* Ti5Ge3 in No. 193, Au incorporated on the Ge sublattice, substituted fraction x = 1/12: r2SCAN electronic density of states near the Fermi level (within about 0.4 eV) 0.707 states/eV per atom
* ScTl2BiS4 in No. 10, Cl incorporated on the S sublattice (6-fold site), substituted fraction x = 1/16: rev-vdW-DF2 (remark: doubtful: it includes the strain energy of another functional's geometry) substitution energy E_sub -0.06 eV
* Pt3Pd4Au in C2/m, neutral Au-on-Pt antisite (next to 8 Pd and 4 Pt), 32-atom cell, from the pure elements: PBEsol formation energy E_f 0.08 eV
* Ti4Nb4Zn in I4/mmm, (100) surface, 4.7 Å film: PBEsol vacuum work function 3.70 eV